Calculated properties

HSE06 ΔSCF on r²SCAN geometries predicts that an In atom (with a share of the trapped electrons; neighbours O at 2.12, 2.42 and 2.55 Å; H at 1.90 Å; nearest metal Ga at 2.74 Å; 1.69 Å from the defect) at an O vacancy with one H 2.4 Å away (charge -1; as H on metal; the missing O was bonded to 2 In, 1 Ga and 1 Zn; the metals nearest to the vacant site are In at 1.7 Å, Ga at 1.9 Å, Zn at 2.3 Å, In at 2.6 Å and Zn at 3.4 Å) in amorphous oxide with a metal composition of In:Ga:Zn = 1:3:6 (remark: not checked against measurements; a learned potential made the glass; it may ionize in a larger cell; metals trap two of the electrons, and in HSE06 such forms are almost never as stable as charge +1; without the cell's charged background, about 0.2 eV higher per unit of positive charge) has an indium 3d core-level binding energy minus its mean value in the film without defects of -0.47 eV. r²SCAN ΔSCF gives an In atom (with a share of the trapped electrons; neighbours O at 2.14, 2.17, 2.22 and 2.37 Å; nearest metal Zn at 2.55 Å; 3.0 Å from the defect) at an O vacancy holding one H (charge -1; as H on metal; the missing O was bonded to 4 Zn; nearest metals Zn at 1.9 Å, Zn at 1.9 Å, Zn at 2.0 Å, Zn at 2.5 Å and In at 3.0 Å) in amorphous In-Zn oxide (In:Zn = 1:5) (remark: not checked against measurements; a learned potential made the glass; it may ionize in a larger cell; metals trap two of the electrons, and in HSE06 such forms are almost never as stable as charge +1; without the cell's charged background, about 0.2 eV higher per unit of positive charge) an indium 3d core-level binding energy minus its mean value in the film without defects of -0.56 eV. r²SCAN ΔSCF predicts that an In atom (with a share of the trapped electrons; neighbours O at 2.17, 2.26, 2.30 and 2.36 Å; nearest metal Zn at 2.75 Å; 2.96 Å from the defect) at interstitial H (charge -1; as a hydroxyl; nearest metals In at 2.5 Å, In at 2.6 Å, Zn at 2.6 Å, Zn at 2.7 Å and Zn at 2.7 Å) in amorphous In-Ga-Zn oxide (In:Ga:Zn = 3:1:2) (remark: not checked against measurements; a learned potential made the glass; metals trap two of the electrons, and in HSE06 such forms are almost never as stable as charge +1; includes a lasting rearrangement of the glass; without the cell's charged background, about 0.2 eV higher per unit of positive charge) has an indium 3d core-level binding energy minus its mean value in the film without defects of -0.32 eV. r²SCAN ΔSCF gives an In atom (neighbours O at 2.06, 2.18, 2.20, 2.20 and 2.31 Å; nearest metal Ga at 2.99 Å; 3.96 Å from the defect) at an O vacancy (charge +2; the missing O was bonded to 3 In and 1 Ga; nearest metals In at 2.3 Å, In at 2.3 Å, Ga at 2.5 Å, In at 2.9 Å and Ga at 3.6 Å) in a-InGaO (In:Ga = 1:2) (remark: not checked against measurements; a learned potential made the glass; includes a lasting rearrangement of the glass; without the cell's charged background, about 0.2 eV higher per unit of positive charge) an indium 3d core-level binding energy minus its mean value in the film without defects of 0.41 eV. LAK ΔSCF on r²SCAN geometries gives an In atom (with a share of the trapped electrons; neighbours O at 2.18, 2.18 and 2.45 Å; nearest metal Zn at 2.77 Å; 3.02 Å from the defect) at interstitial H (charge -1; as a hydroxyl; nearest metals Zn at 2.3 Å, Ga at 2.5 Å, In at 2.7 Å, In at 3.0 Å and Ga at 3.1 Å) in amorphous oxide with a metal composition of In:Ga:Zn = 2:3:1 (remark: not checked against measurements; a learned potential made the glass; it may ionize in a larger cell; metals trap two of the electrons, and in HSE06 such forms are almost never as stable as charge +1; includes a lasting rearrangement of the glass; without the cell's charged background, about 0.2 eV higher per unit of positive charge) an indium 3d core-level binding energy minus its mean value in the film without defects of -0.87 eV. LAK ΔSCF on r²SCAN geometries predicts that an In atom (neighbours O at 2.08, 2.16, 2.17, 2.17, 2.32 and 2.32 Å; nearest metal Ga at 3.02 Å; 3.78 Å from the defect) at interstitial H (charge +1; as a hydroxyl; nearest metals In at 2.4 Å, Ga at 2.4 Å, Ga at 2.5 Å, In at 2.6 Å and In at 3.8 Å) in a-InGaO (In:Ga = 1:1) (remark: not checked against measurements; a learned potential made the glass; without the cell's charged background, about 0.2 eV higher per unit of positive charge) has an indium 3d core-level binding energy minus its mean value in the film without defects of 0.19 eV. HSE06 ΔSCF on r²SCAN geometries predicts that an In atom (neighbours O at 2.08, 2.16, 2.21, 2.25 and 2.33 Å; nearest metal Zn at 2.99 Å; 2.83 Å from the defect) at interstitial H (charge +1; as a hydroxyl; nearest metals Ga at 2.5 Å, Zn at 2.5 Å, Zn at 2.6 Å, In at 2.8 Å and Ga at 3.0 Å) in amorphous oxide with a metal composition of In:Ga:Zn = 1:2:1 (remark: not checked against measurements; a learned potential made the glass; without the cell's charged background, about 0.2 eV higher per unit of positive charge) has an indium 3d core-level binding energy minus its mean value in the film without defects of 1.04 eV. HSE06 ΔSCF predicts that an In atom (bonded to 1 H at 1.91 Å and 5 O at 2.08 to 2.37 Å; bonded to the added H; 2.6 Å into the amorphous InGaZnO4 from the interface) at an O vacancy with added H (charge +1; 1.0 Å into the amorphous InGaZnO4 from the interface) in a stack of amorphous SiO2 on amorphous InGaZnO4 (model 2) (remark: atoms' shifts narrowly missed their lab check; one small model of the interface; includes a wider rearrangement of the stack) has an In 3d XPS peak shift toward higher binding energy from the average position inside the amorphous InGaZnO4 before the defect is introduced of 0.46 eV. r²SCAN ΔSCF gives an In atom (neighbours O at 2.16, 2.17, 2.18, 2.19, 2.24 and 2.27 Å; nearest metal In at 3.01 Å) in a-InZnO (In:Zn = 5:1) (defect-free, quenched sample 3) (remark: not checked against measurements; a learned potential made the glass) an indium 3d core-level binding energy minus its mean value in the film without defects of -0.13 eV. LAK ΔSCF on r²SCAN geometries gives an In atom (neighbours O at 2.02, 2.13, 2.14, 2.16 and 2.42 Å; nearest metal Zn at 3.17 Å) in amorphous oxide with a metal composition of In:Ga:Zn = 2:1:2 (defect-free, quenched sample 7) (remark: not checked against measurements; a learned potential made the glass) an indium 3d core-level binding energy minus its mean value in the film without defects of 0.15 eV. HSE06 ΔSCF on r²SCAN geometries predicts that an In atom (with a share of the trapped electrons; neighbours O at 2.10, 2.16, 2.24 and 2.61 Å; H at 2.42 Å; nearest metal Zn at 2.63 Å; 1.6 Å from the defect) at an O vacancy with one H 2.0 Å away (charge -1; as H on metal; the missing O was bonded to 1 In and 3 Zn; the metals nearest to the vacant site are In at 1.6 Å, Zn at 1.9 Å, Zn at 2.1 Å, Zn at 2.6 Å and Zn at 3.3 Å) in a-InZnO (In:Zn = 1:1) (remark: not checked against measurements; a learned potential made the glass; it may ionize in a larger cell; metals trap two of the electrons, and in HSE06 such forms are almost never as stable as charge +1; without the cell's charged background, about 0.2 eV higher per unit of positive charge) has an indium 3d core-level binding energy minus its mean value in the film without defects of -0.67 eV. HSE06 ΔSCF on r²SCAN geometries predicts that an In atom (neighbours O at 2.00, 2.06, 2.07 and 2.14 Å; nearest metal Zn at 3.34 Å; 2.29 Å from the defect) at an O vacancy (charge +2; the missing O was bonded to 1 In, 1 Ga and 1 Zn; nearest metals Zn at 1.8 Å, In at 2.3 Å, Ga at 2.5 Å, Ga at 3.5 Å and In at 4.0 Å) in low-density non-crystalline InGaZnO4 (mass density 5.24 g/cm³) (remark: not checked against measurements; a learned potential made the glass; includes a lasting rearrangement of the glass; without the cell's charged background, about 0.2 eV higher per unit of positive charge) has an indium 3d core-level binding energy minus its mean value in the film without defects of 0.45 eV. LAK ΔSCF on r²SCAN geometries predicts that a metal with a share of the trapped electrons at an O vacancy (charge 0) in amorphous In-Ga-Zn oxide (In:Ga:Zn = 4:1:1) (remark: not checked against measurements; a learned potential made the glass; some sites may ionize in a larger cell; some sites aren't minima in HSE06; some sites include a lasting rearrangement of the glass) has an In 3d ⟨ΔE_b⟩ over 36 In sites (zero at the mean In binding energy of the film without defects) of -0.27 eV, an In 3d BE shift vs. the defect-free film's In mean (lowest of 36 In sites) of -0.64 eV, an E_b(In 3d, highest of 36 In sites) − E_b(In 3d, defect-free film mean) of 0.19 eV, a site-to-site variation (1σ) in the In 3d core-level shift across the 36 sites where the atom in question is In of 0.22 eV, an average In 3d chemical shift for indium bonded to 3 O (5 sites, relative to the mean indium binding energy in the defect-free film) of -0.14 eV and an average In 3d chemical shift for indium bonded to 4 O (24 sites, relative to the mean indium binding energy in the defect-free film) of -0.31 eV. r²SCAN ΔSCF gives the Cl_Se–In_Zn center in ZnSe (zinc(II) selenide) (charge 0, atom: In with 3 Se at 2.72 to 3.08 Å, 1 Zn at 2.74 Å and 1 Cl at 2.94 Å, part of the defect) (remark: such values missed their lab check, which had only other elements) an In 3d BE shift referenced to the indium-on-zinc defect with charge +1 of -1.25 eV, an In 3d BE shift due to initial-state effects, relative to the In-on-Zn defect at q = +1 of -1.27 eV and a final-state relaxation contribution to the In 3d BE shift (reference: In on the Zn sublattice at charge +1) of 0.02 eV. LAK ΔSCF on r²SCAN geometries predicts that an In atom (neighbours O at 2.05, 2.22, 2.22, 2.23 and 2.60 Å; H at 1.88 Å; nearest metal In at 3.18 Å; 1.88 Å from the defect) at an O vacancy holding one H (charge +1; as H on metal; the missing O was bonded to 3 In and 1 Zn; nearest metals In at 2.1 Å, In at 2.2 Å, In at 2.5 Å, Zn at 2.7 Å and In at 3.6 Å) in a-InZnO (In:Zn = 2:1) (remark: not checked against measurements; a learned potential made the glass; includes a lasting rearrangement of the glass; without the cell's charged background, about 0.2 eV higher per unit of positive charge) has an indium 3d core-level binding energy minus its mean value in the film without defects of 0.17 eV. LAK ΔSCF on r²SCAN geometries gives an In atom (with a share of the trapped electrons; neighbours O at 2.15, 2.28, 2.38 and 2.41 Å; nearest metal In at 3.02 Å; 3.02 Å from the defect) at interstitial H (charge -1; as a hydroxyl; nearest metals In at 2.8 Å, In at 2.8 Å, In at 3.0 Å, In at 3.0 Å and In at 3.2 Å) in amorphous In-Ga oxide (In:Ga = 2:1) (remark: not checked against measurements; a learned potential made the glass; metals trap two of the electrons, and in HSE06 such forms are almost never as stable as charge +1; includes a lasting rearrangement of the glass; without the cell's charged background, about 0.2 eV higher per unit of positive charge) an indium 3d core-level binding energy minus its mean value in the film without defects of -0.35 eV. LAK ΔSCF on r²SCAN geometries gives an In atom (neighbours O at 2.07, 2.13, 2.18, 2.21, 2.26 and 2.31 Å; nearest metal In at 2.96 Å; 2.97 Å from the defect) at interstitial H (charge +1; as a hydroxyl; nearest metals In at 2.6 Å, In at 2.7 Å, In at 2.7 Å, Ga at 2.8 Å and In at 3.0 Å) in amorphous oxide with a metal composition of In:Ga:Zn = 3:2:1 (remark: not checked against measurements; a learned potential made the glass; without the cell's charged background, about 0.2 eV higher per unit of positive charge) an indium 3d core-level binding energy minus its mean value in the film without defects of 0.05 eV. r²SCAN ΔSCF gives an In atom (with a share of the trapped electrons; neighbours O at 2.16, 2.17, 2.30 and 2.36 Å; nearest metal Ga at 2.66 Å; 4.73 Å from the defect) at an O vacancy holding one H (charge -1; as H on metal; the missing O was bonded to 2 In and 1 Ga; nearest metals In at 2.0 Å, Ga at 2.2 Å, In at 2.3 Å, In at 3.4 Å and Ga at 3.6 Å) in amorphous oxide with a metal composition of In:Ga:Zn = 3:1:1 (remark: not checked against measurements; a learned potential made the glass; metals trap two of the electrons, and in HSE06 such forms are almost never as stable as charge +1; without the cell's charged background, about 0.2 eV higher per unit of positive charge) an indium 3d core-level binding energy minus its mean value in the film without defects of -0.13 eV. HSE06 ΔSCF on r²SCAN geometries predicts that an In atom (with a share of the trapped electrons; neighbours O at 2.09, 2.09, 2.20 and 2.47 Å; nearest metal Zn at 2.66 Å; 1.92 Å from the defect) at an O vacancy holding one H (charge -1; as H on metal; the missing O was bonded to 2 In and 2 Zn; nearest metals Zn at 1.8 Å, In at 1.9 Å, In at 1.9 Å, Zn at 2.5 Å and Zn at 3.1 Å) in amorphous oxide with a metal composition of In:Ga:Zn = 5:1:6 (remark: not checked against measurements; a learned potential made the glass; the structure isn't a minimum in HSE06; metals trap two of the electrons, and in HSE06 such forms are almost never as stable as charge +1; without the cell's charged background, about 0.2 eV higher per unit of positive charge) has an indium 3d core-level binding energy minus its mean value in the film without defects of 0.07 eV. LAK ΔSCF on r²SCAN geometries gives the nearest metal to an H on metal at interstitial H (charge -1) in a-InZnO (In:Zn = 1:2) (remark: not checked against measurements; a learned potential made the glass; without the cell's charged background, about 0.2 eV higher per unit of positive charge; most sites probably have a lower form) an In 3d ⟨ΔE_b⟩ over 4 In sites (zero at the mean In binding energy of the film without defects) of -0.19 eV, an In 3d BE shift vs. the defect-free film's In mean (lowest of 4 In sites) of -0.39 eV and an E_b(In 3d, highest of 4 In sites) − E_b(In 3d, defect-free film mean) of 0.12 eV. r²SCAN ΔSCF predicts that an In atom (neighbours O at 2.07, 2.11, 2.16 and 2.20 Å; H at 1.79 Å; nearest metal In at 3.36 Å; 1.79 Å from the defect) at interstitial H (charge -1; as H on metal; nearest metals In at 1.8 Å, In at 1.9 Å, In at 3.0 Å, In at 3.1 Å and In at 3.1 Å) in a-InGaO (In:Ga = 3:1) (remark: not checked against measurements; a learned potential made the glass; usually not the lowest form at this charge; without the cell's charged background, about 0.2 eV higher per unit of positive charge) has an indium 3d core-level binding energy minus its mean value in the film without defects of -0.06 eV. LAK ΔSCF on r²SCAN geometries predicts that an In atom (neighbours O at 2.13, 2.17, 2.27 and 2.34 Å; H at 1.84 and 1.87 Å; nearest metal In at 2.96 Å; 1.81 Å from the defect) at an O vacancy holding two H (charge 0; as two H on metals; the missing O was bonded to 2 In and 1 Ga; nearest metals In at 1.8 Å, In at 2.1 Å, Ga at 2.9 Å, In at 3.2 Å and In at 3.5 Å) in amorphous oxide with a metal composition of In:Ga:Zn = 10:1:1 (remark: not checked against measurements; a learned potential made the glass) has an indium 3d core-level binding energy minus its mean value in the film without defects of 0.05 eV. HSE06 ΔSCF on r²SCAN geometries gives an In atom (neighbours O at 2.12, 2.13, 2.14, 2.22, 2.26 and 2.27 Å; nearest metal Zn at 2.98 Å; 3.53 Å from the defect) at an O vacancy (charge +2; the missing O was bonded to 2 Ga; nearest metals Ga at 1.6 Å, Ga at 2.7 Å, Zn at 2.8 Å, Ga at 3.1 Å and In at 3.5 Å) in amorphous oxide with a metal composition of In:Ga:Zn = 1:3:2 (remark: not checked against measurements; a learned potential made the glass; includes a lasting rearrangement of the glass; without the cell's charged background, about 0.2 eV higher per unit of positive charge) an indium 3d core-level binding energy minus its mean value in the film without defects of -0.50 eV. HSE06 ΔSCF gives an In atom (bonded to 3 O at 2.11 to 2.25 Å and 1 Ga at 2.64 Å; 3.3 Å from the defect's centre; 6.2 Å into the amorphous InGaZnO4 from the other interface) at an O vacancy with added 2 H (charge +2; 5.1 Å into the amorphous InGaZnO4 from the interface) in a stack of amorphous HfO2 on amorphous InGaZnO4 (remark: atoms' shifts narrowly missed their lab check; one small model of the interface; includes a wider rearrangement of the stack; the passivant doesn't stay bonded at the defect) an E_B(In 3d, with defect) − E_B(In 3d, same atom without defect) of 0.41 eV.